Computed values

Crystal	Space group	System	Method	Remark	¹⁷O Fermi contact term [MHz]	Anisotropic ¹⁷O hyperfine coupling constant b (A∥ = a + 2b) [MHz]	¹⁷O quadrupole coupling constant [MHz]	Spin density integrated over the atom's Voronoi cell [electrons]
HfO2	Pca21	Mg on Hf's site next to Mg on Hf's site, charge -1, spin 1/2, about C1 symmetry, nucleus: O with 3 Hf at 2.12 to 2.21 Å and 1 Mg at 2.16 Å, 2.99 Å from the atom with the most spin	DD-PBE0 on HSE06 geometries	this charge is never the stable one; the electron may be partly the host's own	-3.31	-3.89	1.21	0.021